* hexagonal TiS (titanium monosulfide) (P6$_{3}$/mmc), under uniaxial strain of -2.4% in the [1$\bar{1}$00] direction: HSE06 lowest optical-branch frequency at the BZ center (negative for an imaginary mode) 255.4 cm⁻¹